Calculated properties

At the rev-vdW-DF2 level, SnSi3C2Ge2 (space group Fmm2) shows a DOS within ~0.4 eV of EF of 0.246 states/eV per atom.
According to optB88-vdW, LaCO (space group C2/m, #12) has a V/N of 17.3 Å³ per atom.
According to EAM (force field), Ti2Pt6CuAg3 (space group Cm, #8) (remark: doubtful: it relaxed to a cell whose proportions differ from the given one's by over 8%) has a V/N of 15.2 Å³ per atom.
At the PBEsol level, Ti5NbIr6 (space group Immm, #71) shows a DOS within ~0.4 eV of EF of 0.607 states/eV per atom, an arithmetic mean of the Voigt and Reuss shear moduli of 101.5 GPa, a Hill-averaged Young's modulus of 268.8 GPa, a νH of 0.324, a polycrystalline longitudinal sound velocity of 5.284 km s⁻¹ and a vt (polycrystal) of 2.696 km s⁻¹.
According to rev-vdW-DF2, ZrVS2Se2 (space group P2/m) has a DOS within ~0.2 eV of EF of 0.540 states/eV per atom, a spin polarisation in the vicinity of the Fermi level of 70.49 % and a largest local spin magnetic moment μ_spin of 1.046 μ_B.
According to HSE06, YRuSi(100) (space group P4/nmm, #129) (14.6-Å-thick slab) has an E_vac − EF of 3.71 eV.
At the r2SCAN level, the (001) surface of HfB (space group Cmcm) (8.0 Å film) shows a surface energy σ of 2.82 J/m².
At the HSEsol level, IrRhZnSn(110) (space group F-43m, #216) (11.0-Å-thick slab) shows an E_vac − EF of 4.99 eV.
According to r²SCAN+rVV10, the (001) surface of RhAsP (space group P21/c) (8.2 Å film) has an E_vac − EF of 5.06 eV.
At the PBEsol level, Ga2GeTe (space group I-42d, #122) (remark: without LO-TO splitting) shows a highest phonon wavenumber at q = 0 (without LO–TO splitting) of 287 1/cm.
At the BEEF-vdW level, a nickel-on-aluminum substitution (NiAl) in Pt2CuAl (space group P4/mmm, #123) (1 of 8 replaced) shows a DOS within ~0.4 eV of EF of 0.409 states/eV per atom.
At the PBEsol level, YScCu2Te4 (space group P2/m, #10) shows a calculated HOMO-LUMO energy gap ΔEHL of 0.000 eV.